{"formula": "V_O–H pair near the monoclinic HfO2(001)/amorphous SiO2 heterointerface", "case": "5.9 Å into the monoclinic HfO2 from interface 1", "xc": "hybrid DFT (HSE06)", "remark": "one site in one model; shallow levels aren't counted; the passivant doesn't stay bonded at the defect; includes a wider rearrangement of the stack; its depth differs with its charge", "stable charge state with the Fermi level at the VBM of monoclinic HfO2 [e]": 3, "stable charge with the Fermi level at the CBM of monoclinic HfO2 [e]": -1}